When the reaction Co(iPr-dad)2* → Co(iPr-dad)* + iPr-dad* on Si-terminated CoSi2(111) (iPr-dad: 1,4-diisopropyl-1,4-diazabutadiene) is calculated with optB88-vdW//rev-vdW-DF2 (remark: the same calculation in rev-vdW-DF2 missed its lab check; DFT didn't follow the whole path), the activation barrier from the adsorbed reactant is 0.59 eV and the energy of the transition state relative to the gas-phase reactant is -1.12 eV.

We ran DFT (PBEsol) on polar o-HfO2 co-doped with cation-site Nb (6.25%) and anion-site N (3.12%) (fully relaxed, single Hf30Nb2O62N2 SQS) (remark: not checked against measurements) and found that its mean optical permittivity is 5.38.

When an In atom (neighbours O at 2.11, 2.13, 2.15, 2.18 and 2.19 Å; nearest metal In at 3.01 Å; 2.7 Å from the defect) at an O vacancy (charge +1; the missing O was bonded to 3 In; nearest metals In at 1.8 Å, In at 2.3 Å, In at 2.7 Å, In at 3.8 Å and In at 3.9 Å) in amorphous In-Ga-Zn oxide (In:Ga:Zn = 4:1:1) is calculated with LAK on r2SCAN geometries (remark: a learned potential made the glass; it may ionize in a larger cell; this form is never the stable one in HSE06), the net s spin on the atom (in its PAW sphere) is 0.006 electrons, the net p spin on the atom (in its PAW sphere) is 0.004 electrons and the net d spin on the atom (in its PAW sphere) is 0.003 electrons.

When the reaction AlMe2(OiPr) → C5H12AlO* + H* (by C-H scission; AlMe2(OiPr) = isopropoxodimethylaluminium) on bare Mo(110) (1.12 nm² cell, gas at 10 Pa) is calculated with transition-state theory on rev-vdW-DF2//r2SCAN+rVV10 (remark: this method missed its lab check on sticking probabilities; a lower path may exist; other bonds change too; with estimated vibrations), the Arrhenius activation energy of the reaction from the adsorbed state (250 °C) is 0.22 eV, the log10 of the rate constant of the reaction from the adsorbed state in s⁻¹ (250 °C) is 10.6, the log10 of the reverse rate constant in s⁻¹ (250 °C) is 1.4 and the log10 of the reaction probability per collision (250 °C) is 0.0.

When niobium-doped 2H-MoS2 (P63/mmc) at a doping concentration of 2.3×10²¹ cm⁻³ (12.5% of Mo sites) (bulk layered structure, superlattice of neutral dopant atoms, dopant-free r2SCAN+rVV10 cell parameters) is calculated with r2SCAN on r2SCAN+rVV10 geometries (remark: the same calculation in HSE06 missed its lab check), the change from spin-orbit coupling in the optical effective mass (undoped host with as many holes in rigid bands) is 0.0 %.

We ran PBE0-D3(BJ)//ωB97X-D3(BJ) on cleavage of the BiO–F bond in gas-phase BiOF (remark: not checked against measurements) and found that its bond dissociation energy at 0 K is 3.83 eV.

We ran r2SCAN+rVV10 on Ruddlesden-Popper Sr3Ti2O7 ((001) film at +2% biaxial strain, space group Fmm2, the ideal Ruddlesden-Popper cell's axes a ≤ b) (remark: not checked against measurements; functionals give different space groups; the cell is polar, so this may be a frozen ferroelectric's response) and found that its ionic polarization from formal charges is 12.8 μC/cm².

When the reaction O-H* + Hf(MeCp)2Me2 → O-Hf(MeCp)2Me* + CH4 (Hf(MeCp)2Me2 = dimethylbis(methylcyclopentadienyl)hafnium) at a full inhibitor layer of (dimethylamino)trimethylsilane (bound by SiMe3(NMe2) + H* → SiC3H9* + C2H7N; 2.5 per nm²), less one molecule per cell, on amorphous HfO2 film surface with an areal OH density of 6.7/nm² (1.19 nm² supercell) is calculated with r2SCAN+rVV10 (remark: not checked against measurements; one patch of a glass that a learned potential made), the transition-state energy (relative to the separated reactants) is 0.36 eV, the activation barrier (from the adsorbed state) is 1.42 eV and the shift of the transition-state energy by the inhibitor (inhibited less uninhibited surface, each at its best site) is 0.88 eV.

When an adatom of Au on free-standing monolayer 1T-ZrS2 is calculated with r2SCAN+rVV10, the most stable charge with Fermi level in mid gap is 1 e.

We ran PBE0-D3(BJ) on the gas-phase reaction NBr → N + Br (remark: not checked against measurements) and found that its bond dissociation enthalpy at 298 K is 231.0 kJ/mol and its reaction entropy at 298 K and 1 bar is 93 J/(mol K).

When the first transition state in the aqueous cleavage of the Si-N bond of Si(OH)3-NHCH3 (a cluster model of SiCN) by HF2⁻ (3 further explicit waters, etchant at 1 mol/L, associative path; at this point: Si-F forms) is calculated with ωB97M-V/SMD//B3LYP-D4, the Si-N Wiberg bond order (bond to the leaving group) is 0.49, the intrinsic atomic orbital charge on the central Si is 1.89 e, the intrinsic atomic orbital charge on the leaving N is -0.64 e and the Si-F Wiberg bond order (forming bond) is 0.15.

When Ca_Pb in orthorhombic lead(II) zirconate (4h Wyckoff site, 8 O neighbours, mean distance 2.73 Å) is calculated with hybrid DFT (HSE06), the distance from the Ca atom to its nearest neighbour, O (charge +2) is 2.42 Å, the displacement of the Ca atom from the lattice site (charge +2) is 0.19 Å, the distance from the Ca atom to its nearest neighbour, O (charge 0) is 2.42 Å, the displacement of the Ca atom from the lattice site (charge 0) is 0.11 Å, the distance from the Ca atom to its nearest neighbour, O (charge -2) is 2.30 Å and the displacement of the Ca atom from the lattice site (charge -2) is 0.10 Å.

When the first transition state in the aqueous cleavage of the Si-O bond of Si(OSiH3)3-OH (a cluster model of SiO2) by acid hydrolysis with H3O⁺ (3 further explicit waters, etchant at 1 mol/L, associative path; at this point: Si-O forms) is calculated with ωB97M-V/SMD//B3LYP-D4, the Si-O Wiberg bond order (bond to the leaving group) is 0.51, the intrinsic atomic orbital charge on the central Si is 1.92 e, the intrinsic atomic orbital charge on the leaving O is -0.72 e and the Si-O Wiberg bond order (forming bond) is 0.20.

We ran rev-vdW-DF2 on the reaction CH3CH2CH2CH2* → CH3CH2CH2CH* + H* on Si-terminated NbSi2(10-12) (remark: not checked against measurements) and found that its reaction energy (each species adsorbed separately) is 0.08 eV.

When the product complex of the gas-phase reaction Si(CH3)2(N(CH3)2)2 + Si(NH2)4 → Si(CH3)2(NH2)(N(CH3)2) + Si(NH2)3(N(CH3)2) (singlet; second reactant: a molecular model of an amino group; surface modeled: silicon nitride) is calculated with ωB97X-D3(BJ), the Si-N distance (shorter bond that the reaction breaks) is 3.71 Å, the Si-N Mayer bond order (shorter bond that the reaction breaks) is 0.00, the Si-N distance (longer bond that the reaction breaks) is 4.15 Å, the Si-N Mayer bond order (longer bond that the reaction breaks) is 0.00, the Si-N distance (shorter bond that the reaction forms) is 1.72 Å and the Si-N Mayer bond order (shorter bond that the reaction forms) is 1.21.

We ran RPBE on r2SCAN+rVV10 geometries on a single Hf adatom on free-standing monolayer h-BN containing a B monovacancy with its 3 edge atoms substituted by O (remark: not checked against measurements) and found that its barrier to pass through the sheet from where it lands is 2.25 eV.

We ran rev-vdW-DF2//r2SCAN+rVV10 on HfCl4 adsorbed on a full inhibitor layer of hexafluoroacetylacetone (enol) (bound by Hhfac → C5HO2F6* + ½ H2; 2.5 per nm²), less one molecule per cell, on Ru(0001) (clean surface) (1.57 nm² supercell) (remark: not checked against measurements) and found that its molecular adsorption energy (negative if bound) is -2.42 eV.

We ran harmonic transition-state theory on optB88-vdW//rev-vdW-DF2 on the splitting of adsorbed MoO2I2 into adsorbed MoO2I and one iodine adatom on the silicon-terminated (10-11) plane of hexagonal MoSi2 (remark: the same calculation in rev-vdW-DF2 missed its lab check on barriers; it probably has a faster way to split) and found that its log10 of the forward rate constant in s⁻¹ (200 °C) is 11.8, its log10 of the forward rate constant in s⁻¹ (300 °C) is 11.9, its log10 of the forward rate constant in s⁻¹ (400 °C) is 12.0 and its log10 of the reaction probability per collision from the gas (300 °C) is 0.0.

We ran r2SCAN+rVV10 on Tm-substituted polar orthorhombic ZrO2 with Tm on 18.8% of cation sites and 4.69% of the O sites vacant to compensate it (fully relaxed, one Zr26Tm6O61 special quasirandom structure (SQS), single-domain, x_1 along the long axis and x_3 along P, with P referenced to fluorite) (remark: not checked against measurements; the polar phase is strongly distorted; functionals disagree widely) and found that its piezoelectric constant e33 is -0.08 C/m².

We ran ωB97M-V//ωB97X-D3(BJ) on the homogeneous gas-phase protolytic reaction between MoO2I2 and N2H4 producing MoO2(NH2NH)I and HI and found that its Eckart tunneling factor at the highest transition state (100 °C) is 1, its Eckart tunneling factor at the highest transition state (200 °C) is 1, its Eckart tunneling factor at the highest transition state (300 °C) is 1 and its Eckart tunneling factor at the highest transition state (400 °C) is 1.

We ran transition-state theory on optB88-vdW//r2SCAN+rVV10 on the reaction pyridine → C5H4N* + H* (by C-H scission, with the H going to the surface's N) on bare TiN(100) (1.16 nm² cell, gas at 10 Pa) (remark: r2SCAN+rVV10 missed its lab check on sticking probabilities; its electronic state is in doubt; the product can fall back, so it assumes a further step that takes 1 s; with estimated vibrations) and found that its log10 of the net rate per site in s⁻¹, ignoring competing reactions (150 °C) is -11.8, its log10 of the net rate per site in s⁻¹, ignoring competing reactions (250 °C) is -12.0, its log10 of the net rate per site in s⁻¹, ignoring competing reactions (350 °C) is -12.2 and its log10 of the net rate per site in s⁻¹, ignoring competing reactions (450 °C) is -12.2.

We ran r2SCAN ΔSCF on a Ga atom (neighbours O at 1.81, 1.82 and 1.92 Å; H at 1.66 Å; nearest metal Zn at 3.05 Å; 1.66 Å from the defect) at an O vacancy holding two H (charge 0; as two H on metals; the missing O was bonded to 2 In and 1 Ga; nearest metals Ga at 1.9 Å, In at 2.0 Å, In at 2.5 Å, Zn at 3.1 Å and Ga at 3.4 Å) in amorphous InGaZnO4 (cooled at 3 K/ps) (remark: not checked against measurements; a learned potential made the glass) and found that its core-level Ga 2p binding-energy shift (relative to its element's mean in the defect-free film) is 0.22 eV.

We ran DFT (r2SCAN) on an O atom (bonded to 4 Zn; 3.84 Å from the defect) at interstitial H (charge +1; as a hydroxyl; nearest metals Zn at 2.3 Å, In at 2.7 Å, Zn at 2.7 Å, Zn at 2.8 Å and In at 2.8 Å) in amorphous In-Zn oxide (In:Zn = 1:3) (remark: not checked against measurements; a learned potential made the glass; without the cell's charged background, about 0.2 eV higher per unit of positive charge; with the core hole its sign may differ) and found that its initial-state O 1s binding-energy shift (relative to its element's mean in the defect-free film) is -0.06 eV and its initial-state O 1s binding-energy shift (relative to the same atom without the defect) is 0.35 eV.

We ran r2SCAN ΔSCF on r2SCAN+rVV10 geometries on a surface O atom (bonded to H and Si, and to Al of the adsorbate; donating an H bond to O; 1.3 Å below the adsorbate-free surface's top heavy atom) beside intact adsorbed AlEt3 on am-SiO2 with a surface OH concentration of 4.1 per nm² (adsorbed at an areal density of 0.69/nm²) (remark: its lab check passed, but had no case like this; one small patch, and a learned potential made the glass; the surface is metastable, as it has a lower form; at best metastable, as a reacted form is lower) and found that its core-level O 1s binding energy (from the vacuum level of the adsorbate-free surface, calibrated to one measured line) is 539.36 eV, its core-level O 1s binding-energy shift (relative to the substrate's own line) is 1.16 eV, its initial-state part of the O 1s shift (relative to the substrate's own line) is 1.02 eV and its final-state (screening) part of the O 1s shift (relative to the substrate's own line) is 0.14 eV.

When an O atom (neighbours Ga at 1.82 Å (which has 4 O), Zn at 1.90 Å (4 O), Ga at 2.06 Å (5 O)) in amorphous mixed oxide of indium, gallium and zinc in the atomic proportions 1:3:6 (pristine, quenched model 3, 1 eV broadening, energies calibrated against the measured ZnO peak) is calculated with LAK with a full core hole on r2SCAN geometries (remark: such values missed their lab check; a learned potential made the glass), the onset of the O K-edge absorption (where the cross-section reaches 0.25 Mb) is 531.78 eV, the centroid of the O K-edge absorption (over 528 to 548 eV) is 538.72 eV, the peak energy of the O K-edge absorption (1st of 5 peaks) is 533.8 eV, the peak energy of the O K-edge absorption (2nd of 5 peaks) is 537.3 eV, the peak energy of the O K-edge absorption (3rd of 5 peaks) is 539.5 eV and the peak energy of the O K-edge absorption (4th of 5 peaks) is 541.8 eV.

When the Σ99 (771)[1-10] symmetric tilt grain boundary in diamond-cubic Si is calculated with DFT (r2SCAN) (remark: not checked against measurements; a lower structure may exist; may depend on the cell's size), the work of separation to the crystal's plain, relaxed faces is 2.96 J/m².

When the gas-phase dissociation Ru(EtCp)(dmpd)⁻ (rearranged) → Ru(dmpd)⁻ + EtCp (dmpd: 2,4-dimethylpentadienyl) is calculated with ωB97M-V//ωB97X-D3(BJ) (remark: not checked against measurements; the ion is at best metastable), the dissociation energy at 0 K is 4.39 eV.

We ran a collision-limit estimate on CCSD(T)//PBE0-D3(BJ) on the gas-phase reaction Zn(EtCp)2 → Zn(EtCp) + EtCp (remark: not checked against measurements) and found that its log10 of an upper bound on the high-pressure rate constant in s⁻¹ (200 °C) is -8.6, its log10 of an upper bound on the high-pressure rate constant in s⁻¹ (300 °C) is -3.5 and its log10 of an upper bound on the high-pressure rate constant in s⁻¹ (400 °C) is 0.1.

We ran a collision-limit estimate on ωB97M-V//PBE0-D3(BJ) on the gas-phase reaction SiMe4 → SiMe3 + Me (remark: not checked against measurements) and found that its log10 of an upper bound on the high-pressure rate constant in s⁻¹ (200 °C) is -24.5, its log10 of an upper bound on the high-pressure rate constant in s⁻¹ (300 °C) is -16.9 and its log10 of an upper bound on the high-pressure rate constant in s⁻¹ (400 °C) is -11.6.

When a Ga atom (bonded to 4 O at 1.86 to 1.90 Å) in amorphous InGaO_x (In/Ga = 1/1) (melt-quench model no. 2, without defects) is calculated with r2SCAN with semicore states (remark: such values missed their lab check; a learned potential made the glass), the quadrupole coupling C_Q of ⁷¹Ga is -11.2 MHz.

We ran r2SCAN ΔSCF on r2SCAN+rVV10 geometries on a Cl atom (in Cl3Mo; bonded to Mo, and to Al of the surface; one of 3 alike) of the adsorbed product of the step MoCl4* → MoCl3* + Cl* (earlier: MoCl5 dissociates at its bond to Cl) on bare Al(111) (coverage 0.91 per nm²) (remark: its lab check passed, but had no case like this; the product may have lower forms) and found that its core-level Cl 2p3/2 binding energy (from the Fermi level, calibrated to one measured line) is 198.76 eV.

We ran optB88-vdW//r2SCAN+rVV10 on WF6 adsorbed on a full inhibitor layer of acetylacetone (enol) (bound by Hacac + NH2* → C5H7O2* + NH3; 3.4 per nm²), less one molecule per cell, on NH2/NH-terminated amorphous Si3N4 (4.3 NH2/nm², 4.3 NH/nm²) (1.16 nm² supercell) (remark: not checked against measurements; one patch of a glass that a learned potential made; the slab has a lower form) and found that its molecular adsorption energy (negative if bound) is -0.60 eV.